DFT results

Calculations on Ca3MnO4 (R-3m) (temperature: 300) with Boltzmann equation in the hybrid HSE06 yield a mean relative phonon linewidth at 300 K (BTE, HSE06) of 3.20 % and an off-diagonal fraction κOD/κL at 300 K from phonon Boltzmann transport at the HSE06 level of 8.00 %. Calculations on Ca2Ge2As3P (C2, monoclinic) with r²SCANh yield a magnetization M of 0.00 μB/atom.